Crystal  Space group  Case  Method  Remark  Result
cubic Ta  Im3̄m, No. 229  substitutional cadmium (Cd_Ta)  RPBE on r2SCAN geometries  not checked against measurements  solution energy (against bulk Cd) 0.82 eV
pristine α-Al₂O₃(0001)  -  Si atom (in C6H16NSi; bonded to 2 H and N, and to 2 O of the surface) of the adsorbed product of the step SiH3* → SiH2* + H* (earlier: SiH3(NiPr2) dissociates at its bond to NiPr2), adsorbed at an areal density of 0.73/nm²  PBEsol ΔSCF on r2SCAN+rVV10 geometries  not checked against measurements; the product may have lower forms  core-level Si 2p3/2 binding-energy shift (relative to Si bonded to 3 H and N in gaseous SiH3(NiPr2)) -0.30 eV
reaction TiCp2* → Ti(Cp)* + (Cp)* on N/Ti-terminated TiN(100)  -  -  RPBE//rev-vdW-DF2  the saddle has no imaginary mode on a rigid slab; DFT didn't follow the whole path  activation barrier from the adsorbed reactant 0.55 eV
hydrogen transfer to the surface (SiH₃CH₃* → SiH₂CH₃* + H*) on Si-terminated C54-TiSi₂(111) with an initial F adatom density of 15.4 nm⁻²  -  periodic surface cell of 1.36 square nanometres  optB88-vdW//rev-vdW-DF2  the same calculation in rev-vdW-DF2 missed its lab check on clean surfaces' barriers; the surface itself rearranges; the layer rearranges into a lower form than its reference; the layer has a lower arrangement that the search missed; counts from the reactant's rearranged layer; the top may be too high, as its layer is in a higher form than the reactant's; may include a further rebuilding of the surface  activation barrier from the adsorbed reactant 2.06 eV
atomic Cl adsorbed on Al-terminated D023-ZrAl3(110)  -  -  RPBE//rev-vdW-DF2  the same calculation in rev-vdW-DF2 missed its lab check  adsorption energy (negative if bound) -3.73 eV; formation energy (against HCl(g) and H2(g)) -1.52 eV
reaction Mo(CH2CHCH2)Cp(CO)2* + O* → Mo(CH2CHCH2)Cp(CO)* + CO2* on Mo(110) precovered with 9.1 O per nm²  -  periodic surface cell of 1.75 square nanometres  harmonic transition-state theory on r2SCAN+rVV10//rev-vdW-DF2  the same calculation in rev-vdW-DF2 missed its lab check on clean surfaces' barriers; the barrier may be too high, as the path starts above the reactants' lowest state; a lower path, on which other bonds change too, may exist; no saddle, and the path may rise further; may be too fast, as any rise to the separated fragments isn't counted  log10 of the forward rate constant in s⁻¹ (200 °C, per site at unit coverages) -7.5; log10 of the forward rate constant in s⁻¹ (300 °C, per site at unit coverages) -3.8; log10 of the forward rate constant in s⁻¹ (400 °C, per site at unit coverages) -1.2
Pca2_1 HfO₂:(Gd,Si) with 12.5% Gd and 6.25% Si on the cation sublattice and 3.12% charge-compensating V_O on the O sublattice  -  stress-free, one Hf₂₆Gd₄Si₂O₆₂ SQS, homogeneous ferroelectric reversal, oxygen shifting across the cation planes via the Pbcm phase  DFT-r2SCAN  not checked against measurements; the polar phase is strongly distorted  switching barrier 207.8 meV per formula unit; energy of the reversed state relative to the start, with the dopants left in place 33.8 meV per formula unit; spontaneous polarization (half the charge switched along c) 78.1 μC/cm²
alpha-quartz SiO2  P3221  Re on Si's site, charge +1, spin 1, about C2 symmetry, nucleus: Si with 4 O at 1.60 to 1.66 Å, 3.21 Å from the atom with the most spin, mean of 2 alike  DD-PBE0 on HSE06 geometries  -  net spin on the atom (in its Voronoi cell) 0.007 electrons
transition state of the gas-phase oxidative addition Rh(hfac)(CO)2 + CH4 → RhH(hfac)(CH3)(CO)2  -  singlet path; hfac: hexafluoroacetylacetonate  ωB97X-D3(BJ)  -  magnitude of the imaginary frequency 986 cm-1; total Hirshfeld charge on the first reactant's atoms 0.01 e
amorphous In-Ga-Zn oxide (In:Ga:Zn = 3:2:1)  -  O atom (bonded to 3 In and 1 Ga; 2.88 Å from the defect) at an O vacancy holding two H (charge 0; as two H on metals; the missing O was bonded to 1 In and 2 Ga; nearest metals Ga at 2.1 Å, In at 2.1 Å, Ga at 2.4 Å, Ga at 3.2 Å and In at 3.7 Å)  DFT-r2SCAN  not checked against measurements; a learned potential made the glass; with the core hole its sign may differ  initial-state O 1s binding-energy shift (relative to its element's mean in the defect-free film) 0.58 eV; initial-state O 1s binding-energy shift (relative to the same atom without the defect) 0.00 eV
solid PbZn(hfac)4  -  P21/c molecular crystal, primitive cell of 8 formula units, disorder represented by an ordered model  rev-vdW-DF2  this method missed its lab check on differences between like compounds; the crystal wasn't fully relaxed; this functional's sublimation energies depend on the pseudopotentials  static sublimation energy (no vibrations) 173.3 kJ/mol; sublimation enthalpy at 298 K (estimated as the static energy minus 2RT) 168.3 kJ/mol; energy to separate the crystal into unrelaxed molecules 199.5 kJ/mol; energy change of a free molecule on relaxing from its shape in the crystal -26.2 kJ/mol
C-type Y₂O₃  -  aluminum dopant on an yttrium site (Al_Y), charge +2, spin 1, on the Y site with 6 O at a mean 2.28 Å, about C2 symmetry, nucleus: Y with 6 O at 2.21 to 2.37 Å, 2.32 Å from the atom with the most spin, mean of 2 alike  r2SCAN on HSE06 geometries  the isotropic part lacks core polarization  isotropic ⁸⁹Y hyperfine coupling a 2.93 MHz; axial ⁸⁹Y hyperfine coupling b (A∥ = a + 2b) -0.08 MHz
ordered Hf₀.₅Zr₀.₅O₂  Pc, No. 7  zirconium–oxygen divacancy (Vac_Zr–Vac_O), on the O sublattice with 2 Hf and 2 Zr neighbours, average bond length 2.19 Å, total magnetization 0 μB for q = +2 and 1 μB for q = +1, in a metastable structure at q = +1  DFT-HSE06  -  mass-weighted displacement ΔQ between the charge states (+2/+1) 6.51 amu^½ Å; largest displacement of an atom between the charge states (+2/+1) 1.07 Å
rhombohedral LaAlO3  R-3c  N on O's site, net spin 1 μB at charge +4 and 0 μB at charge +3  DFT-HSE06  it has rearranged away from the named sites; from an extrapolated curve; such values missed their lab check  relaxation energy (charge +4, from the geometry of charge +3) 1.32 eV; Huang Rhys factor (charge +4, from the geometry of charge +3) 37
amorphous indium gallium zinc oxide with an atomic ratio of In:Ga:Zn = 4:1:1  -  O atom (neighbours In at 2.07 Å (which has 5 O), In at 2.14 Å (4 O), In at 2.20 Å (6 O); 2.36 Å from the defect) at an O vacancy (charge +2; the missing O was bonded to 4 In; nearest metals In at 2.2 Å, In at 2.5 Å, In at 2.5 Å, In at 2.6 Å and In at 3.1 Å), smeared by 1 eV, energy axis anchored to the peak position measured for ZnO  r2SCAN with half a core hole  such values missed their lab check; a learned potential made the glass  onset of the O K-edge absorption (where the cross-section reaches 0.25 Mb) 530.97 eV; centroid of the O K-edge absorption (over 528 to 548 eV) 538.13 eV; peak energy of the O K-edge absorption (1st of 3 peaks) 533.8 eV; peak energy of the O K-edge absorption (2nd of 3 peaks) 536.4 eV; peak energy of the O K-edge absorption (3rd of 3 peaks) 538.7 eV
aqueous-phase hydrolysis of the Ge-Si linkage by water in the Ge(SiH₃)(OH)₂-SiH₃ cluster representing SiGe  -  associative route in pure H₂O, 4 explicit waters in addition to the reactants  LC-ωPBE-D3(BJ)/SMD//B3LYP-D4  this method missed its lab check  Gibbs energy of the reactant complex relative to the separated reactants (25 °C) 17.1 kJ/mol; Gibbs energy of the first intermediate relative to the separated reactants (adduct, 25 °C) 90.8 kJ/mol; Gibbs energy of the second transition state relative to the separated reactants (Ge-Si breaks, 25 °C) 163.3 kJ/mol; Gibbs energy of the second intermediate relative to the separated reactants (with the bond broken and a new group on the center, 25 °C) 160.2 kJ/mol; Gibbs energy of the third transition state relative to the separated reactants (H transfer, 25 °C) 163.7 kJ/mol; Gibbs energy of the product complex relative to the separated reactants (25 °C) -7.3 kJ/mol
ZrC  Fm-3m  O trapped at a vacancy of Zr, O next to 5 Zr, host C displaced off the lattice sites, including the vacancy's formation, O taken from H2O with release of H2, removed Zr referred to the pure element  PBEsol on rescaled r2SCAN geometries  not checked against measurements  solution energy (without zero-point energy) 4.99 eV; solution energy (with zero-point energy from r2SCAN) 4.76 eV
bilayer of PtSSe (S-Pt-Se from the bottom) on GaS sliding from AbbA BaC to AbbA CbA stacking  -  stacking written from the bottom layer up, anion sites capitalized, lattice mismatch fully accommodated by strain  rev-vdW-DF2  not checked against measurements; sensitive to the choice of valence shells  interlayer binding energy (in AbbA CbA stacking) 18.31 meV/Å²; sliding barrier (out of AbbA CbA stacking) 26.13 meV per unit cell; sliding barrier per area (out of AbbA CbA stacking) 2.311 meV/Å²; sliding barrier (out of AbbA BaC stacking) 11.91 meV per unit cell; peak interlayer shear stress (out of AbbA CbA stacking) 546 MPa
diffusion of the pair of substitutional S and a vacancy on Al sites along the Σ3 (112)[1-10] symmetric tilt grain boundary in L12 Al3Sc  -  -  DFT-r2SCAN  not checked against measurements  segregation energy from the same defect in bulk Al3Sc (negative if bound) -1.83 eV
amorphous indium gallium zinc oxide with an atomic ratio of In:Ga:Zn = 1:3:2  -  O atom (neighbours Ga at 1.87 Å (which has 4 O), Ga at 1.88 Å (4 O), In at 2.16 Å (5 O); 2.72 Å from the defect) at an O vacancy (charge +2; the missing O was bonded to 2 In and 1 Ga; nearest metals In at 2.2 Å, Ga at 2.8 Å, In at 3.0 Å, Zn at 3.2 Å and Ga at 3.3 Å), smeared by 1 eV, energy axis anchored to the peak position measured for ZnO  r2SCAN with a full core hole  such values missed their lab check; a learned potential made the glass  onset of the O K-edge absorption (where the cross-section reaches 0.25 Mb) 532.08 eV; centroid of the O K-edge absorption (over 528 to 548 eV) 538.27 eV; peak energy of the O K-edge absorption (1st of 3 peaks) 535.3 eV; peak energy of the O K-edge absorption (2nd of 3 peaks) 538.0 eV; peak energy of the O K-edge absorption (3rd of 3 peaks) 540.3 eV
H/Si(100)-(2×1) (1 H per dimer atom, then H → Cl at 1.7 nm⁻²)  -  recoil ejection of SiCl from the surface, single trajectory, recoil energy 10.16 eV, whole SiCl group kicked along the outward surface normal, 3 Si–Si bonds to the surface, group's Si atom 1.95 Å below the topmost atom, 1.18 nm² cell, 0 K  r2SCAN molecular dynamics  -  force pulling the SiCl back (at 115.71 fs) 0.74 eV/Å; force pulling the SiCl back (at 150.91 fs) 0.32 eV/Å
reaction Si₂H₆* → SiH₃SiH₂* + H* on Ru/Si-terminated CsCl-type RuSi(110) with 6.2 CO per nm² preadsorbed  -  periodic surface cell of 0.97 square nanometres  harmonic transition-state theory on rev-vdW-DF2  this method missed its lab check on clean surfaces' barriers; the saddle has no imaginary mode on a rigid slab; any barrier to entering the layer is left out  log10 of the reaction probability per collision from the gas (300 °C, if the layer doesn't block it) -0.3
elementary step COH* → CO* + H* on the Si-terminated ZrSi₂(021) surface, axes c < a < b  -  -  rev-vdW-DF2  this method missed its lab check  activation barrier from the adsorbed reactant 0.49 eV
cubic RhAl  Pm3̄m, No. 221  random distribution of Ni on the Rh sublattice, defect-to-lattice-site ratio 11.8:100, corresponding to 24% of the rhodium positions  r2SCAN on PBEsol geometries  -  density of states at the Fermi level 0.41 states/(eV atom)